Computed values

Au(111)/SnO2(100) interface | r2SCAN+rVV10 with HSE06 band edges | Φ_Bn -0.331 eV [expt.: Au on SnO2: Schottky barrier for electrons = 0.98 eV (298 K, photoresponse)]
Fm-3m Al(100) on I4/mmm KrF2(112) | r2SCAN+rVV10 with HSE06 band edges (remark: this method failed a lab check: a barrier's change between two metals on one substrate) | Φ_Bn 0.377 eV | Φ_Bp 4.27 eV
Cu(100)/HfO2(010) (Pbca) interface | r2SCAN+rVV10 with HSE06 band edges (remark: this method failed a lab check: a barrier's change between two metals on one substrate) | Φ_Bn 1.81 eV | Φ_Bp 4.20 eV
Zr(10-11)/BAs(110) interface | r2SCAN+rVV10 with HSE06 band edges (remark: this method failed a lab check: a barrier's change between two metals on one substrate) | Φ_Bn 1.04 eV | Φ_Bp 0.713 eV
Ti8Se3(001)/Ga2AsP(100) [zincblende (110)] interface | r2SCAN+rVV10 with HSE06 band edges (remark: this method failed a lab check: a barrier's change between two metals on one substrate) | Φ_Bn 0.970 eV | Φ_Bp 0.790 eV
Pm-3m LaMg(110) on R3m InSe(0001) | r2SCAN+rVV10 with HSE06 band edges (remark: this method failed a lab check: a barrier's change between two metals on one substrate) | Φ_Bn 0.532 eV | Φ_Bp 0.592 eV
Cd(0001)/Na2O(111) interface | r2SCAN+rVV10 with HSE06 band edges | Φ_Bn 1.77 eV
Pt(110)/YCuS2(001) interface, lattice match 2 | r2SCAN+rVV10 with HSE06 band edges (remark: this method failed a lab check: a barrier's change between two metals on one substrate) | Φ_Bn 1.57 eV | Φ_Bp 1.08 eV
monolayer GaS on TiC(100) | r2SCAN+rVV10 with HSE06 band edges (remark: this method failed a lab check: a barrier's change between two contacts, against spectra) | Φ_Bn 0.695 eV | Φ_Bp 2.58 eV
CuTe(001)/ZnO(10-10) interface | r2SCAN+rVV10 with HSE06 band edges (remark: this method failed a lab check: a barrier's change between two metals on one substrate) | Φ_Bn 0.793 eV | Φ_Bp 1.73 eV
Lu(10-10)/Ga2AsP(100) [zincblende (110)] interface | r2SCAN+rVV10 with HSE06 band edges (remark: this method failed a lab check: a barrier's change between two metals on one substrate) | Φ_Bn 0.998 eV | Φ_Bp 0.762 eV
1L ZrS3/Fe(110) interface | r2SCAN+rVV10 with HSE06 band edges (remark: the sheet didn't stay whole; this method failed a lab check: a barrier's change between two contacts, against spectra) | Φ_Bn 0.143 eV | Φ_Bp 1.88 eV